DFT results

With LDA, we obtain for trigonal GaAl5N3As3 (space group No. 156) (on the lattice of GaAl5N3P3) a D(E) averaged from about 0.4 eV below to about 0.4 eV above EF of 0.103 states/eV per atom.
Calculations on cubic ZrTe2 (space group No. 227) (on the lattice of TiTe2) with SCAN yield a D(E) averaged from about 0.4 eV below to about 0.4 eV above EF of 0.253 states/eV per atom.
With LDA, we obtain for cubic MgMo2O4 (space group No. 227) a D(E) averaged from about 0.4 eV below to about 0.4 eV above EF of 0.484 states/eV per atom.
Calculations on CoAl2 (space group P4/mmm) with HSE06 yield a D(E) averaged from about 0.4 eV below to about 0.4 eV above EF of 0.274 states/eV per atom, a polycrystalline shear modulus in the Voigt-Reuss-Hill approximation of 74.94 GPa, an E_VRH of 190.3 GPa, a maximum zone-centre vibrational frequency of the computational cell of 419.5 cm⁻¹, an isotropic Poisson ratio (VRH) of 0.270 and a longitudinal wave velocity of the polycrystalline aggregate of 7.405 km s⁻¹.